Calculated properties

a-InGaZnO4 (cooling rate 270 K/ps), H atom (neighbours Zn at 1.79 Å (which has 4 O), Zn at 1.97 Å (4 O), In at 2.30 Å (5 O); nearest O at 2.30 and 2.36 Å) at interstitial H (charge 0; as H on metal; nearest metals Zn at 1.8 Å, Zn at 2.0 Å, In at 2.3 Å, Ga at 2.7 Å and Ga at 3.1 Å) by r²SCAN (remark: a learned potential made the glass; this form is never the stable one in HSE06) => net s spin on the atom (in its PAW sphere) 0.190 electrons